Calculated properties

At the r2SCAN+rVV10 level, C$_{9}$H$_{8}$O$_{4}$S (P-1) shows an energy separation ΔE to the next valence band of 0.07 eV.

According to r2SCAN+rVV10, InIBr (C2) has an energy separation ΔE to the next valence band of 0.86 eV.

According to DFT-r2SCAN, Ba3B6O11(OH)2 (Pc) has an energy separation ΔE to the next valence band of 0.00 eV.

According to DFT-r2SCAN, La$_{2}$Zn$_{2}$O$_{5}$ (Pnma) has an energy separation ΔE to the next valence band of 0.00 eV.

According to r2SCAN+rVV10, HgGa2Se2 (R-3m) has an energy separation ΔE to the next valence band of 1.14 eV.

At the r2SCAN+rVV10 level, MgGa$_{2}$Te$_{4}$ (I-42m) shows an energy separation ΔE to the next valence band of 0.00 eV.

At the r2SCAN+rVV10 level, C$_{13}$H$_{12}$Cl$_{2}$N$_{2}$OZn (P-1) shows an energy separation ΔE to the next valence band of 0.20 eV.

According to DFT-r2SCAN, LiY$_{3}$GeS$_{7}$ (P6$_{3}$) has an energy separation ΔE to the next valence band of 0.00 eV.

According to DFT-r2SCAN, ErAcO$_{3}$ (Pnma) has an energy separation ΔE to the next valence band of 0.00 eV.

According to DFT-r2SCAN, Li2Sr2AsP (P-6m2) has an energy separation ΔE to the next valence band of 0.00 eV.

At the DFT-r2SCAN level, YBi(AsO$_{4}$)$_{2}$ (I-4m2) shows an energy separation ΔE to the next valence band of 1.12 eV.

According to r2SCAN+rVV10, TlAgICl (P3m1) has an energy separation ΔE to the next valence band of 0.00 eV.